Computed values

Task: estimate the Boltzmann equation in r2SCAN+rVV10 result for Te8Se (space group C2) (temperature: 300).
Answer: κ_l,avg (300 K, phonon BTE, r2SCAN) 1.19 W m⁻¹ K⁻¹, 300 K lattice thermal conductivity (LTC) in the lowest-κ direction from r2SCAN Boltzmann transport calculations 0.91 W m⁻¹ K⁻¹, κ_L,max/κ_L,min at 300 K (r2SCAN, BTE) 1.90, average phonon broadening relative to mode frequency at 300 K from the BTE with the r2SCAN functional 2.33 % and proportion of κ_L due to wave-like phonon tunnelling at 300 K (Boltzmann equation, r2SCAN) 8.34 %

Task: estimate the r2SCAN result for ScTi4C4O (space group I4/mmm).
Answer: bulk modulus B_0 235 GPa